DFT-r2SCAN gives BaGa₂Al₂ (I4/mmm) a formation energy of -0.40 eV/atom. DFT-r2SCAN gives Mg₂IrSi (P6₃/mmc) a wavelength (dip in reflectance) of 670 nm and a reflectance (dip in reflectance) of 47 %.